Compound & Symmetry & Theory & Calculated E$_{g}$ [eV] \\
\hline
In$_{4}$AlAs$_{3}$Sb$_{2}$ & Cm, No. 8 & HSE06 hybrid DFT & 0.4 \\